- H/Si(100)-(2×1) (1 H per dimer atom, then H → Cl at 0.8 nm⁻²), recoil ejection of SiCl from the surface, SiCl recoiling as a unit along the outward normal, bound to the surface by 3 Si–Si bonds, its Si initially 1.94 Å below the uppermost atom, 1.18 nm² supercell at 0 K: r2SCAN meta-GGA (remark: Bader's method divides the host's own bonds unreliably) net atomic charge from Bader analysis of the Si atom about to be kicked 0.57 e, average QTAIM charge of the Si atoms directly bonded to it before the impulse 0.21 e